{"compound": "Ga4O8Sn", "space_group": "No. 12", "method": "r2SCAN", "mass that the first step takes up as Ni [%]": 39.1}
{"compound": "Hf5O2", "space_group": "No. 15", "method": "r2SCAN", "mass that the first step takes up as Ni [%]": 25.4}